Computed values

[harmonic transition-state theory on r²SCAN+rVV10//rev-vdW-DF2] reaction Co(acac)3* → Co(CH3C(O)CHC(CH2)O)(acac)2* + H* on Al/Co-terminated CoAl(110), acac: acetylacetonate (remark: the same calculation in rev-vdW-DF2 missed its lab check on barriers; close to its periodic image, so may depend on the cell's size; the slab's lower magnetic state isn't used): common logarithm of the rate constant of the back reaction in s⁻¹ per site, at 300 °C and unit coverages = 0.9
[harmonic transition-state theory on rev-vdW-DF2] RuH2(PF3)2* → RuH2(PF3)* + PF3* on Al-terminated RuAl(100) (remark: this method missed its lab check on barriers; an adsorbate has partly split): common logarithm of the rate constant of the back reaction in s⁻¹ per site, at 300 °C and unit coverages = -0.3